When N trapped at a vacancy of Ti in TiB2 (space group P6/mmm, no. 191) (nearest neighbors of N: 2 B) is calculated with DFT (r2SCAN), the shortest nitrogen-boron distance is 1.52 Å and the off-center displacement of N from the vacancy at the nearest ideal Ti site is 1.25 Å.